At the DFT-LDA level, lanthanum magnesium zinc nitride (La2MgZnN) [P4/mmm] shows a min. optical phonon freq. at Γ (imag. as negative) of 43.10 cm⁻¹.
At the DFT (PBEsol) level, Ba2Sc2P2O [I4/mmm] shows a min. optical phonon freq. at Γ (imag. as negative) of 59.29 cm⁻¹, a phonon resistivity ρ_ph perpendicular to c at T = 300 K of 53.22 micro-ohm cm, a phonon-limited resistivity along the c axis at 300 K of 110.6 micro-ohm cm, a λ of 0.281 and an electronic mean free path ℓ at 300 K of 4.715 nm.
At the rVV10 level, Ga2SeS [R3m] (+0.5% uniaxial strain along [1-100]) shows a min. optical phonon freq. at Γ (imag. as negative) of 20.96 cm⁻¹.
At the DFT (PBEsol) level, Cd4Zn3S5Te2 [R3m] (under biaxial strain of -0.5% in the (0001) plane) shows a min. optical phonon freq. at Γ (imag. as negative) of 16.51 cm⁻¹.
At the HSE06 hybrid DFT level, iron gold fluoride (FeAuF6) [R-3] (under biaxial strain of -1.6% in the (10-10) plane) shows a min. optical phonon freq. at Γ (imag. as negative) of 93.75 cm⁻¹.
According to r2SCAN meta-GGA, hcp Al (+1.6% uniaxial strain parallel to [0001]) has a min. optical phonon freq. at Γ (imag. as negative) of 154.2 cm⁻¹.
According to r2SCAN meta-GGA, magnesium gold gallium sulfide (Mg2AuGaS4) [I-42m] has a min. optical phonon freq. at Γ (imag. as negative) of -33.42 cm⁻¹, a direction-averaged optical dielectric constant of 5.469, a zero-frequency electronic refractive index (directional average) of 2.339 and a signed birefringence (n_ε − n_ω) of -0.150.
At the r2SCAN meta-GGA level, sodium indium rhodium chloride (Na2InRhCl6) [R3] shows a min. optical phonon freq. at Γ (imag. as negative) of 72.72 cm⁻¹.
At the DFT (PBEsol) level, PtRhB2 [I-4m2] (at 1.5 GPa) shows a min. optical phonon freq. at Γ (imag. as negative) of 118.1 cm⁻¹.
At the SevenNet-l3i5 (machine-learned potential) level, cadmium iridium fluoride (CdIrF6) [R-3] shows a min. optical phonon freq. at Γ (imag. as negative) of 79.18 cm⁻¹.
According to DFT (PBEsol), Cu3VSe3Te [R3m] has a min. optical phonon freq. at Γ (imag. as negative) of 69.23 cm⁻¹.
According to r2SCAN meta-GGA, cadmium mercury telluride (Cd2HgTe3) [Cmc21] has a min. optical phonon freq. at Γ (imag. as negative) of 21.80 cm⁻¹, a lattice thermal conductivity at 300 K, averaged over x, y and z of 1.250 W/m-K and a mean κ_lat of the monoisotopic crystal at T = 300 K of 1.253 W/m-K.
At the r2SCAN meta-GGA level, potassium calcium cobalt hydride (KCaCoH6) [F-43m] shows a min. optical phonon freq. at Γ (imag. as negative) of 148.3 cm⁻¹, a direction-averaged optical dielectric constant of 3.486, a zero-frequency electronic refractive index (directional average) of 1.867 and a signed birefringence (n_ε − n_ω) of 0.000.
According to DFT (PBEsol), CdGaAlSSe3 [P1] (under biaxial strain of -1% in the (001) plane) has a min. optical phonon freq. at Γ (imag. as negative) of 64.40 cm⁻¹.
According to rVV10, CdSnGe2O6 [R3] (remark: doubtful: it relaxed to a cell whose proportions differ from the given one's by over 8%) has a min. optical phonon freq. at Γ (imag. as negative) of 81.27 cm⁻¹.
According to r2SCAN meta-GGA, CsTaTeO6 [P312] has a min. optical phonon freq. at Γ (imag. as negative) of 52.77 cm⁻¹, a direction-averaged optical dielectric constant of 3.132, a zero-frequency electronic refractive index (directional average) of 1.770 and a signed birefringence (n_ε − n_ω) of -0.289.
At the HSE06 hybrid DFT level, lithium cadmium gallium sulfide (LiCd2GaS4) [I-42m] (under biaxial strain of +1.5% in the (001) plane) shows a min. optical phonon freq. at Γ (imag. as negative) of 68.74 cm⁻¹.
At the r2SCAN meta-GGA level, PbGe2Si2 [R3m] shows a min. optical phonon freq. at Γ (imag. as negative) of 33.13 cm⁻¹, a lattice thermal conductivity at 300 K, averaged over x, y and z of 23.04 W/m-K, a lattice thermal conductivity κ_⊥ (normal to c) at 300 K of 28.76 W/m-K and a mean κ_lat of the monoisotopic crystal at T = 300 K of 25.54 W/m-K.
According to MACE-MPA-0 (machine-learned potential), intermetallic Mg5Co [P4/mmm] (remark: doubtful: it relaxed to a cell whose proportions differ from the given one's by over 8%) has a min. optical phonon freq. at Γ (imag. as negative) of 83.95 cm⁻¹.
According to r2SCAN meta-GGA, α-V2O5 [Pmmn] (under biaxial strain of -1.5% in the (100) plane) has a min. optical phonon freq. at Γ (imag. as negative) of 62.00 cm⁻¹, a direction-averaged optical dielectric constant of 5.108 and a zero-frequency electronic refractive index (directional average) of 2.260. In the lab, unstrained V2O5 (Pmmn) shows an electronic permittivity of 4 and a refractive index of 2.42.
According to r²SCAN+D3(BJ), 4H-ZnS [P63mc] (shear strain of +6.75% between the [1-100] and [11-20] directions) has a min. optical phonon freq. at Γ (imag. as negative) of 54.07 cm⁻¹, a direction-averaged optical dielectric constant of 5.440 and a zero-frequency electronic refractive index (directional average) of 2.332. Experiment gives unstrained ZnS (phase not stated) an electronic permittivity of 5.2 (optical dielectric constant) and a refractive index of 2.356 (298 K).
At the r2SCAN meta-GGA level, Cd3Hg2Te5 [R3m] shows a min. optical phonon freq. at Γ (imag. as negative) of 17.47 cm⁻¹.
At the DFT (PBEsol) level, YScAl2N4 [C2/m] (-1.2% biaxial strain in the (010) plane) shows a min. optical phonon freq. at Γ (imag. as negative) of 196.3 cm⁻¹, a direction-averaged optical dielectric constant of 8.153 and a zero-frequency electronic refractive index (directional average) of 2.855.
According to DFT-LDA, Rb3ReO4 [I-42m] (on the lattice of Cs3ReO4) has a min. optical phonon freq. at Γ (imag. as negative) of 49.04 cm⁻¹, a direction-averaged optical dielectric constant of 3.197, a zero-frequency electronic refractive index (directional average) of 1.788 and a signed birefringence (n_ε − n_ω) of -0.037.